La2PdPt4Si3 in P-4m2 was studied in r2SCAN, where its mean atoms-in-molecules (AIM) charge on La equals 1.69 e, its mean atoms-in-molecules (AIM) charge on Pd equals -0.31 e, its mean atoms-in-molecules (AIM) charge on Pt equals -1.33 e and its mean atoms-in-molecules (AIM) charge on Si equals 0.75 e.
BaMg2Zn3 in Cmcm was studied in r2SCAN, where its mean atoms-in-molecules (AIM) charge on Ba equals 1.21 e, its mean atoms-in-molecules (AIM) charge on Mg equals 1.39 e and its mean atoms-in-molecules (AIM) charge on Zn equals -1.33 e.
Within r2SCAN, Y6AgIn2 in P42/mnm is found to have a mean atoms-in-molecules (AIM) charge on Y of 1.05 e, a mean atoms-in-molecules (AIM) charge on Ag of -1.71 e and a mean atoms-in-molecules (AIM) charge on In of -2.20 e.
Within r2SCAN, Zr4AlSn in I422 is found to have a mean atoms-in-molecules (AIM) charge on Zr of 0.74 e, a mean atoms-in-molecules (AIM) charge on Al of -0.93 e and a mean atoms-in-molecules (AIM) charge on Sn of -2.03 e.
ScTa2S4 in Imm2 was studied in r2SCAN, where its mean atoms-in-molecules (AIM) charge on Sc equals 1.56 e, its mean atoms-in-molecules (AIM) charge on Ta equals 1.58 e and its mean atoms-in-molecules (AIM) charge on S equals -1.18 e.
C15H8FNO2 in P-1 was studied in r2SCAN+rVV10, where its mean atoms-in-molecules (AIM) charge on C equals 0.23 e, its mean atoms-in-molecules (AIM) charge on H equals 0.13 e, its mean atoms-in-molecules (AIM) charge on O equals -1.20 e, its mean atoms-in-molecules (AIM) charge on N equals -1.36 e and its mean atoms-in-molecules (AIM) charge on F equals -0.70 e.
Within r2SCAN, Ca5As3H in P63/mcm is found to have a mean atoms-in-molecules (AIM) charge on Ca of 1.39 e, a mean atoms-in-molecules (AIM) charge on As of -2.05 e and a mean atoms-in-molecules (AIM) charge on H of -0.81 e.
SmRu4Sn6 in I-42m was studied in r2SCAN, where its mean atoms-in-molecules (AIM) charge on Sm equals 1.59 e, its mean atoms-in-molecules (AIM) charge on Ru equals -0.81 e and its mean atoms-in-molecules (AIM) charge on Sn equals 0.27 e.
Within r2SCAN, HfNb2Ga2 in P4/mbm is found to have a mean atoms-in-molecules (AIM) charge on Hf of 1.11 e, a mean atoms-in-molecules (AIM) charge on Nb of 0.55 e and a mean atoms-in-molecules (AIM) charge on Ga of -1.10 e.
Zr2O in P-31m was studied in r2SCAN, where its mean atoms-in-molecules (AIM) charge on Zr equals 0.75 e and its mean atoms-in-molecules (AIM) charge on O equals -1.49 e.
YAuGeTe3 in P21/m was studied in r2SCAN+rVV10, where its mean atoms-in-molecules (AIM) charge on Y equals 1.82 e, its mean atoms-in-molecules (AIM) charge on Au equals -0.39 e, its mean atoms-in-molecules (AIM) charge on Ge equals 0.47 e and its mean atoms-in-molecules (AIM) charge on Te equals -0.63 e.
BaAu4Bi4 in P42/nmc was studied in r2SCAN+rVV10, where its mean atoms-in-molecules (AIM) charge on Ba equals 1.40 e, its mean atoms-in-molecules (AIM) charge on Au equals -0.67 e and its mean atoms-in-molecules (AIM) charge on Bi equals 0.32 e.